Computed values

crystal & case & method & remark & initial-state O 1s core-level shift (CLS) from the mean O binding energy in the defect-free film [eV] & initial-state chemical shift of the O 1s XPS binding energy from the same atom's defect-free value [eV] \\
\hline
amorphous InGaZnO4 (a-InGaZnO4) & O atom (bonded to 1 Ga and 3 Zn; to 1 Ga and 2 Zn without the defect; 3.09 Å from the defect) at an O vacancy holding two H (charge 0; as two H on metals; the missing O was bonded to 2 Ga and 1 Zn; nearest metals Ga at 1.9 Å, Zn at 2.1 Å, Ga at 2.5 Å, Ga at 3.1 Å and Zn at 3.4 Å) & r2SCAN & not checked against measurements; a learned potential made the glass; with the core hole its sign may differ & 0.37 & 0.00 \\